First-principles data

## amorphous Ga2O3, O atom (neighbours Ga at 1.86 Å (which has 4 O), Ga at 1.88 Å (4 O), Ga at 1.92 Å (2 O); 2.72 Å from the defect) at an O vacancy holding one H (charge 0; as H on metal; the missing O was bonded to 2 Ga; nearest metals Ga at 1.2 Å, Ga at 2.2 Å, Ga at 3.2 Å, Ga at 3.5 Å and Ga at 3.5 Å)
DFT (r2SCAN) results
remark: not checked against measurements; a learned potential made the glass; this form is never the stable one in HSE06
contact hyperfine parameter for O-17: -52.9 MHz
smallest-magnitude ¹⁷O A-tensor principal component: -47.5 MHz
intermediate-magnitude principal value of the ¹⁷O hyperfine tensor: -47.8 MHz
principal value of A(¹⁷O) with the largest magnitude: -63.2 MHz

## polar orthorhombic (Pca21) ZrO2 with Ce on 6.25% of the cation sites, stress-free, one quasi-random Zr30Ce2O64 cell
DFT-PBEsol results
one third of the trace of the static dielectric tensor at fixed strain: 27.8
static dielectric constant along the long a axis at fixed strain: 23.7
constant-strain static dielectric constant, b-axis component: 30.0
static k value along the polar c axis at fixed strain: 29.6

## Se vacancy with added F near the interface of amorphous HfO2 on monolayer WSe2, 1.6 Å from interface 1 in monolayer WSe₂
HSE06+D3(BJ) results
remark: one site in one model; its depth differs with its charge
total spin moment in charge state -1: 0.00 μ_B
d_min of the F atom (bond to Hf, q = -1): 1.938 Å
IAO charge of the F atom, charge state -1: -0.54 e

## the aqueous conversion of [Nb(O2)2(OH)(H2O)3] (distorted dodecahedral, singlet, ligand bound by 4 O) to [Nb(HO2)(O2)(OH)2(H2O)] (pentagonal bipyramidal, singlet, ligand bound by 3 O and 1 OH, protonated at coordinated O), balanced by liquid water; ligand, in any protonation state: peroxide
r2SCAN-D4/SMD//B3LYP-D4 with no outer waters results
remark: not checked against measurements
standard Gibbs free energy change at 25 °C: -0.6 kJ/mol

## P4mm PbTiO₃(001) slab between two RuO₂-terminated SrRuO₃(001) electrodes held at the same potential, PbO-terminated film of 17 cation planes under -3% biaxial strain, cubic perovskite SrRuO₃ electrodes coherently strained to the film, sharp interfaces, monodomain
RPBE on r2SCAN+rVV10 geometries results
remark: the same calculation in HSE06 missed its lab check; sensitive to spin; carriers spilled into the film in r2SCAN+rVV10, so barriers and fields reflect a pinned band edge, not the interface
electron Schottky barrier height with polarization pointing away from the interface: 1.49 eV
φBn at the interface where P points from the film into the electrode: -0.29 eV
hole barrier Φh at the interface with negative bound polarization charge: 0.30 eV
hole Schottky barrier height with polarization pointing toward the interface: 2.09 eV

## oxygen-vacancy–chlorine complex near the interface of an amorphous HfO₂ film on amorphous InGa₃Zn₂O₈, distance from interface 1 into the amorphous HfO₂: 0.2 Å
HISS results
remark: one site in one model; includes a wider rearrangement of the stack; a lower structure may be missing; not checked against measurements
passivation reaction energy referenced to Cl₂ molecules, with the Fermi level at mid-gap of amorphous InGa₃Zn₂O₈ (negative = exothermic): 0.48 eV
ΔE_pass for HCl → passivated defect + 1/2 H₂, EF at midgap of a-InGa₃Zn₂O₈ (negative = exothermic): 1.50 eV

## CH3COOH adsorbed on bare Cu(111), undissociated, 1.14 molecules/nm²
r2SCAN+rVV10 results
min. d(O–Cu), adsorbate O to surface Cu: 2.07 Å
largest change in C-O bond length on adsorption: -0.038 Å
largest change in O-H bond length on adsorption: 0.027 Å
largest change in C-C bond length on adsorption: -0.004 Å

## reaction Cu(dmap)2* → Cu(dmap)* + dmap* on Al-terminated θ-CuAl2(001) precovered with 1.6 dmap per nm², 1.83 nm² cell, dmap: 1-dimethylamino-2-propoxide
harmonic transition-state theory on rev-vdW-DF2 results
remark: this method missed its lab check on clean surfaces' barriers; the layer rearranges into a higher form than its reference, and a lower one may exist; the surface itself rearranges; the barrier may be far too high, as the top wasn't joined to the reactant; no saddle, as the path falls straight to the products; may be too fast, as any rise to the separated fragments isn't counted
log10(kf/s⁻¹) at 200 °C: 4.3
log10(kf/s⁻¹) at 300 °C: 5.6
log10(kf/s⁻¹) at 400 °C: 6.6

## Si(111) terminated with one H per outermost Si atom, etch step (*Si)GeH3 + HCl(g) → *SiH + GeH3Cl(g) (HCl breaking the last Ge-Si back bond), 1.15 nm² surface cell
r2SCAN+rVV10 results
remark: not checked against measurements
pre-reaction adsorption energy, negative for a bound state: -0.14 eV
energy change of reaction, separated reactants to products after desorption: -0.21 eV
reaction energy from the separated reactants to the adsorbed products, before desorption: -0.34 eV
reaction energy of the product desorption step: 0.13 eV

## gas-phase ion-pair formation e⁻ + Cu(acac)(OH2) → Cu(OH2)⁺ + acac⁻ + e⁻, acac: acetylacetonato
ωB97M-V//ωB97X-D3(BJ) results
remark: not checked against measurements
Eth (thermochemical, 0 K): 7.31 eV

## gaseous Fe(guan)2, guan: N,N'-diisopropyl-2-dimethylamidoguanidinato
PBE0-D3(BJ) results
E(S=1) − E(S=2): 39.5 kJ/mol

## amorphous Al₂O₃ surface bearing 7.2 OH groups per nm², reaction aniline → NHPh* + H* (by N-H scission), supercell area 1.11 nm², p_gas = 10 Pa
transition-state theory on ωB97M-V//r2SCAN+rVV10 results
remark: r2SCAN+rVV10 missed its lab check on sticking probabilities; one patch of a glass that a learned potential made; other bonds change too; the product can fall back, so it assumes a further step that takes 1 s; the slab has a lower form; with estimated vibrations
log10 of the net rate per site in s⁻¹ at 150 °C, for this reaction in the absence of competing ones: -8.2
log10 of the net rate per site in s⁻¹ at 250 °C, for this reaction in the absence of competing ones: -7.1
log10 of the net rate per site in s⁻¹ at 350 °C, for this reaction in the absence of competing ones: -8.0
log10 of the net rate per site in s⁻¹ at 450 °C, for this reaction in the absence of competing ones: -8.9

## CoAl in No. 221, 1/2[1-11](110) slip, 2% in-plane biaxial compression
PBEsol on r2SCAN geometries results
remark: not checked against measurements
unstable stacking energy, atoms relaxed only perpendicular to the fault plane: 1423 mJ/m²
generalised stacking fault energy at complete slip, with relaxation restricted to the normal direction: 1291 mJ/m²

## LiAu₃Sn₄ in No. 186, cell and coordinates from the r²SCAN meta-GGA
hybrid DFT (HSE06) results
⟨vF⟩: 9.59 ×10⁵ m/s

## amorphous form of InGaZnO₄, Zn atom (bonded to 5 O; 2.72 Å from the defect) at interstitial H (charge +1; as a hydroxyl; nearest metals Ga at 2.4 Å, Ga at 2.5 Å, Zn at 2.7 Å, Ga at 3.0 Å and Ga at 3.1 Å)
DFT (r2SCAN) results
remark: not checked against measurements; a learned potential made the glass; without the cell's charged background, about 0.2 eV higher per unit of positive charge; with the core hole its sign may differ
Zn 1s BE shift (initial state only) vs. mean Zn BE of the defect-free film: 0.12 eV
initial-state zinc 1s core-electron binding energy minus that of the same atom without the defect: 0.11 eV

## β-LuAlB₄, r2SCAN-relaxed structure, c < a < b
hybrid DFT (HSE06) results
⟨vF⟩: 9.42 ×10⁵ m/s